Calculated properties

r2SCAN predicts that an O atom (bonded to 1 In and 3 Zn; 3.08 Å from the defect) at an O vacancy holding one H (charge +1; as H on metal; the missing O was bonded to 1 In and 2 Ga; nearest metals Ga at 1.8 Å, Ga at 2.0 Å, In at 2.5 Å, In at 3.2 Å and Zn at 3.2 Å) in InGaZnO4 quenched into the amorphous state at 270 K ps⁻¹ (remark: such values missed their lab check; a learned potential made the glass; includes a lasting rearrangement of the glass) has a C_Q(¹⁷O) of 4.13 MHz and an electric field gradient asymmetry parameter of 0.87.